Calculated properties

bare (111)-oriented silver surface, surface Ag atom (bonded to 9 Ag, and to Zn of the adsorbate; level with the adsorbate-free surface's top heavy atom; one of 3 alike) beside the adsorbed product of the step ZnEt2 → ZnEt* + Et*, coverage 0.87 × 10¹⁴ cm⁻² | RPBE ΔSCF on r²SCAN+rVV10 geometries (remark: its lab check passed, but had no case like this; the product may have lower forms) | core-level Ag 3d5/2 binding energy (from the Fermi level, calibrated to one measured line) 368.31 eV | core-level Ag 3d5/2 binding-energy shift (relative to the substrate's own line) 0.00 eV